- polar orthorhombic (Pca21) HfO2 with La on 12.5% of the cation sites, Si on 6.25% of the cation sites and compensating vacancies on 3.12% of the O sites, stress-free, one quasi-random Hf26La4Si2O62 cell: r²SCAN+rVV10 average Born effective charge of La 4.28 e, average Born effective charge of Hf 5.15 e, average Born effective charge of Si 3.84 e, average Born effective charge of O -2.56 e